{"compound": "pristine cobalt (0001) substrate", "system": "surface Co atom (bonded to H and 9 Co, and to As of the adsorbate; 0.1 Å above the adsorbate-free surface's top heavy atom) beside reacted AsH3 (split into As (on Co) and 3 × H (on Co)), coverage 1.19 per nm²", "method": "PBEsol ΔSCF on r2SCAN+rVV10 geometries", "remark": "its lab check passed, but had no case like this; its calibration, in a metal, may not carry over; other products may be lower; about the mean of a spin-split line", "binding energy E_b of the cobalt 2p3/2 level with respect to the Fermi energy after calibration to one experimental line [eV]": 778.20}
{"compound": "bare CoSi2(111) slab whose topmost trilayer is Si–Co–Si", "system": "surface Co atom (bonded to 7 Si, and to Al of the adsorbate; 0.6 Å below the adsorbate-free surface's top heavy atom; one of 3 alike) beside reacted AlMe3 (split into CH3Al (on Co and Si) and 2 × CH3 (on Si)), coverage 0.91 per nm²", "method": "RPBE ΔSCF on r2SCAN+rVV10 geometries", "remark": "its lab check passed, but had no case like this; its calibration, in a metal, may not carry over; other products may be lower", "binding energy E_b of the cobalt 2p3/2 level with respect to the Fermi energy after calibration to one experimental line [eV]": 778.28}